Formula	Symmetry	System	Theory	Remark	Result
Al,P co-doped antipolar orthorhombic Pbca Hf₀.₅Zr₀.₅O₂ with 9.38% Al and 9.38% P on the cation sites	-	stress-free, one quasi-random Hf13Zr13Al3P3O64 cell	LDA	not checked against measurements	smallest pseudocubic lattice constant 4.905 Å; intermediate edge length of the pseudocubic cell 5.063 Å; longest pseudocubic lattice constant 5.147 Å
*NH₃ → *NH₂ + *H on CH₂CHCH₂*-precovered Rh(111), 2.0 CH₂CHCH₂* nm⁻²	-	1.01 nm² cell	RPBE//rev-vdW-DF2	not checked against measurements	energy of reaction with all species adsorbed separately 0.20 eV
the reaction HCHO* → CH2* + O* on Ru(10-11)	-	-	harmonic transition-state theory on rev-vdW-DF2	this method missed its lab check on barriers	decadic logarithm of the forward rate coefficient in s⁻¹ at 200 °C 6.7; decadic logarithm of the forward rate coefficient in s⁻¹ at 300 °C 7.9; decadic logarithm of the forward rate coefficient in s⁻¹ at 400 °C 8.7; common logarithm of the rate constant of the back reaction in s⁻¹ per site, at 300 °C and unit coverages -0.9; log10 of the reaction probability per gas-surface collision at 300 °C 0.0
SiO₂(101) surface (α-cristobalite) bearing 4.9 OH/nm² as single silanols	-	reaction O-Sn(NMe2)3* + OH → O-Sn(NMe2)2(OH)* + NMe2 (ligand's substitution by a radical; following O-H* + Sn(NMe2)4 → O-Sn(NMe2)3* + HNMe2; the grafted Sn is bonded to one O of the surface), 1.63 nm² cell	ωB97M-V//r²SCAN+rVV10	not checked against measurements	energy of reaction between isolated reactants and isolated products -1.20 eV; reaction energy at the most stable site found, from separated reactants to separated products -1.32 eV; reaction energy to the adsorbed product state, referenced to the separated reactants, before desorption -1.83 eV; energy of desorption of the gaseous product 0.63 eV
HfO₂(1̄11) (monoclinic, clean surface)	-	one impact of a neutral 25 eV Ar atom, incident along the normal, on a line that passes 0.80 Å from O 1.2 Å below the top and 1.59 Å from Hf 1.2 Å below the top, slab at 0 K, at the moment of the greatest force on the projectile	r²SCAN molecular dynamics	one trajectory, not a mean	force on the bombarding species 27.5 eV/Å; rNN(projectile–Hf) 1.84 Å; projectile depth d below the host's uppermost atom (d < 0 above it) 0.24 Å; projectile kinetic energy 4.77 eV
Si(111) with a single fluorine atom chemisorbed on each first-layer silicon atom	-	etch step (*Si)2SiF2 + HCl(g) → (*Si)SiClF2 + *SiH (HCl breaking the Si-Si back bond; once the site has reacted with 1 F2), 1.15 nm² cell	RPBE//r²SCAN+rVV10	r2SCAN+rVV10 missed its lab check on barriers; an adsorbed atom starts beneath the surface; other bonds change too	reverse activation energy 2.01 eV
gas-phase reaction ZnMe(OCH2CF3) → ZnMe + OCH2CF3	-	-	CCSD(T)//PBE0-D3(BJ)	not checked against measurements	BDE_298 410.1 kJ mol⁻¹
Cl-covered GaAs(110) at a coverage of 17.7 Cl atoms/nm², starting from the clean surface	-	1.35 nm² cell	r²SCAN+rVV10	a rebuilt layer, which a real surface needn't reach	number of back bonds broken in the simulation cell 18
reaction Ti(CH3CH(CH3)O)4* → Ti(CH3CH(CH3)O)3(CH3C(CH3)O)* + H* on Si-terminated C49-TiSi2(021) (axes a < c < b)	-	-	harmonic transition-state theory on optB88-vdW//rev-vdW-DF2	the same calculation in rev-vdW-DF2 missed its lab check on barriers	decadic logarithm of the forward rate coefficient in s⁻¹ at 200 °C 0.8; decadic logarithm of the forward rate coefficient in s⁻¹ at 300 °C 2.9; decadic logarithm of the forward rate coefficient in s⁻¹ at 400 °C 4.4; common logarithm of the rate constant of the back reaction in s⁻¹ per site, at 300 °C and unit coverages -1.0; log10 of the reaction probability per gas-surface collision at 300 °C -1.4
gas-phase dissociation AlH(SMe) → Al(SMe) + H	-	-	PBE0-D3(BJ)//ωB97X-D3(BJ)	not checked against measurements	dissociation energy at 0 K 1.83 eV
HfO₂ film on the GaN(0001) substrate	-	Ga atom (bonded to 4 N at 1.94 to 1.95 Å; 6.1 Å into the GaN from the interface at the Ga face (0001) of GaN) in a stack	r²SCAN ΔSCF on HSE06 geometries	atoms' shifts narrowly missed their lab check; one small model of the interface	Ga 2p core-electron binding energy shift (ΔCEBE), with the GaN interior average set to zero 0.00 eV
model 3 of SiO₂ on polar 4H-SiC surfaces	-	Si dangling bond (backed by three C) (charge +1; 1.0 Å into the 4H-SiC from the interface at the Si face (0001) of 4H-SiC; nearest its centre are Si at 0.0 Å, C at 1.8 Å and C at 1.8 Å) in a stack	PBEsol on HSE06 geometries	atoms' shifts narrowly missed their lab check; one small model of the interface	initial-state Si 2p BE with the defect minus that without it, for one atom 3.3 Å from the defect center 0.54 eV; mean defect-induced chemical shift of the carbon 1s binding energy (initial state, 2 atoms at 3.3 Å from the defect centre) 0.53 eV; initial-state C 1s BE with the defect minus that without it, for one atom 3.4 Å from the defect center 0.52 eV; initial-state O 1s BE with the defect minus that without it, for one atom 3.4 Å from the defect center 0.47 eV
amorphous phase of InGaZnO₄ (270 K/ps quench)	-	In atom (bonded to 6 O; 3.31 Å from the defect) at interstitial H (charge -1; as H on metal; nearest metals Ga at 1.5 Å, Zn at 2.5 Å, In at 2.6 Å, Zn at 2.9 Å and In at 3.3 Å)	r²SCAN	such values missed their lab check, which had only other elements; a learned potential made the glass; usually not the lowest form at this charge	indium-115 quadrupolar coupling C_Q 273 MHz; quadrupolar asymmetry parameter ηQ 0.88
reaction SiF₂ClI(g) + e⁻ → SiFClI⁺(g) + F⁻(g) + e⁻	-	-	CCSD(T)//ωB97X-D3(BJ)	not checked against measurements	0 K thermochemical threshold energy 11.09 eV
Pb₂ZrTiO₆	No. 160	interstitial ruthenium atom	r²SCAN with HSE06 band edges	a lower state may be missing; less sure for a partly filled d or f shell; the host's gap is unsure	E(4+/2+) - E_VBM 1.33 eV; E_CBM - E(4+/2+) 2.55 eV; E(2+/+) - E_VBM 2.16 eV; E_CBM - E(2+/+) 1.71 eV; E(+/0) - E_VBM 2.59 eV; E_CBM - E(+/0) 1.29 eV
the aqueous cleavage of the Ga-N bond of Ga(OH)2(H2O)-NHGa(OH)2(H2O) (a cluster model of GaN) by acetic acid	-	3 further explicit waters, etchant at 1 mol/L, a path on which the metal first binds the new group	PBE0-D3(BJ)/SMD//B3LYP-D4	this method missed its lab check; the change with temperature is unreliable; the metal has fewer neighbors than in many solids, so may react far more easily than its film; the metal may hold too few waters; ωB97M-V's barriers on metals are below measured ones; forms with a further bridge, which can be much lower, were left out	common logarithm of the transition-state theory (TST) rate per bond per second in 1 molar etchant at 80 °C 6.3